First-principles data

Compound & Space group & Functional & Shear modulus [GPa] & Young's modulus [GPa] \\
\hline
Tc2Ge & I4/mmm & r²SCAN & 101 & 269 \\
Cu2SnSeS2 & Cc & r2SCAN+rVV10 & 27 & 73 \\